Computed values

r2SCAN gives monoclinic silicon diphosphate a second-order elastic constant C46 of 10.9 GPa.
r²SCAN+rVV10 predicts that As2 Ge1 S6 Tl2 (space group P-3, No. 147) has a Vzz at the As nucleus of -18.6 ×10²¹ V/m², an EFG asymmetry parameter η at the As site of 0.00, an absolute value of eQV_zz/h at the arsenic nucleus of 140 MHz, a highest nuclear quadrupole resonance frequency of arsenic of 70.0 MHz, a Vzz at the S nucleus of -15.1 ×10²¹ V/m² and an EFG asymmetry parameter η at the S site of 0.90.